Simulation summary

wurtzite CdSe [P63mc], chlorine interstitial (Cl_i) by DD-RSH-CAM (remark: the guest may have taken a host atom's site) -> shortest Cl–Cd separation, defect charge +2 2.67 Å, shortest Cl–Cd separation, defect charge +1 2.62 Å